Simulation summary

According to PET-OMat-S (machine-learned potential), CoGe2Zr3 (Pnma) (remark: without LO-TO splitting) has a highest optical phonon frequency at Γ of 274 cm^-1.

According to GGA-PBEsol, Sb substituting for Se in Pb2Sn2SeTe3 (P1) (1 in 4) has a length of lattice vector a of 4.427 Å, a unit cell dimension b of 7.681 Å, a c lattice constant of 7.731 Å, an average distance from the dopant site to its 6 nearest neighbors of 3.075 Å and a ΔV_atom/V_atom of 0.007 %.

According to r²SCAN, Sc3Cu2 (P4/mmm) has a cell volume per atom of 18.7 Å3/atom.

According to GGA-PBEsol, a N atom occupying a C lattice site (site 1 of 4) in ordered Sn0.25Si1.25Ge0.5C (Pmm2) (1 in every 16 substituted) has a ΔE_sub of -0.20 eV.

According to GGA-PBEsol, a neutral Cu vacancy in Sc8PdCu2 (C2/m) (33-atom cell) has a near-Fermi-level density of states (DOS, window half-width ≈ 0.4 eV) of 1.075 states/eV per atom.

According to HISS, OY3 (P6322) has a near-Fermi-level density of states (DOS, window half-width ≈ 0.4 eV) of 0.918 states/eV per atom.

According to LDA, the (11-20) surface of Au2Pd (R-3m) (t_film = 5.7 Å) has a near-Fermi-level density of states (DOS, window half-width ≈ 0.2 eV) of 0.576 states/eV per atom.

At the HSE level, the (100) surface of AlIn2N3 (I-4m2) (t_film = 5.1 Å) shows a calculated Eg (direct) of 1.446 eV.

According to OFR2, a neutral Ta interstitial in CSiTa2 (P63/mmc) (32-atom supercell, referenced to the pure elements) (remark: doubtful: it includes the strain energy of another functional's geometry) has a formation energy of 2.55 eV.

According to r2SCAN+SOC, a Ge atom occupying an Al lattice site in D03 AlCu3 (1 in every 8 substituted) has a near-Fermi-level density of states (DOS, window half-width ≈ 0.4 eV) of 0.265 states/eV per atom.

According to AM05, a neutral vacancy on the Ga sublattice in GaPdRhTi (I-4m2) (supercell of 32 atoms) (remark: doubtful: the average over energy may be far from the value at the Fermi level itself, and can even change the other way) has a near-Fermi-level density of states (DOS, window half-width ≈ 0.4 eV) of 0.495 states/eV per atom.

At the PET-OMat-S (machine-learned potential) level, a Pt atom occupying an Au lattice site (9-fold site) in Au3BaSi (I4mm) (1 in every 15 substituted) shows a ΔE_sub of -0.24 eV.

At the BEEF-vdW level, a Pt atom occupying an Ir lattice site in GaIr3La2 (R-3m) (1 in every 12 substituted) shows a near-Fermi-level density of states (DOS, window half-width ≈ 0.4 eV) of 0.557 states/eV per atom.

According to r2SCAN+rVV10, the (100) surface of Ir4Ni5 (I4/mmm) (7.8 Å film) (remark: doubtful: it includes the strain energy of another functional's geometry) has an E_surf of 3.39 J/m^2.

According to r²SCAN, Al4Cu5 (I4/mmm) has a near-Fermi-level density of states (DOS, window half-width ≈ 0.4 eV) of 0.283 states/eV per atom.

According to HSE, the (010) surface of AsCsPb (R3m) (t_film = 10.9 Å) has an ionisation energy of 3.23 eV.

According to GGA-PBEsol, the (101) surface of InBi (indium bismuthide) (P4/nmm) (t_film = 13.8 Å) (remark: doubtful) has a near-Fermi-level density of states (DOS, window half-width ≈ 0.2 eV) of 0.356 states/eV per atom.

At the HSE12 level, the (11-20) surface of ordered Cd0.8Hg0.2S0.4Se0.6 (R3m) (t_film = 4.2 Å) shows a calculated Eg (direct) of 2.937 eV.

According to PET-OMat-S (machine-learned potential), the (100) surface of Mg2Y2Cu (Ibam) (12.7 Å film) has an E_surf of 1.05 J/m^2.

At the v2-sregTM level, the (001) surface of LiAlSi2O6 (C2/c) (9.8 Å film) shows an ionisation energy of 6.36 eV.

According to GGA-PBEsol, Ag4CuIn (Cm) has a near-Fermi-level density of states (DOS, window half-width ≈ 0.4 eV) of 0.283 states/eV per atom.

At the GFN1-xTB (tight binding) level, a Pb atom occupying a Si lattice site (site 2 of 9) in ordered Ge0.5Si4.5C (Pmm2) (1 in every 36 substituted) shows a near-Fermi-level density of states (DOS, window half-width ≈ 0.4 eV) of 0.099 states/eV per atom.

According to HSE, the (110) surface of LiO2RbZn (C2/m) (t_film = 12.7 Å) has an ionisation energy of 4.08 eV.

At the r2SCAN+SOC level, the (100) surface of NbSbZr (Pnma) (t_film = 11.0 Å) shows a work function of 3.02 eV.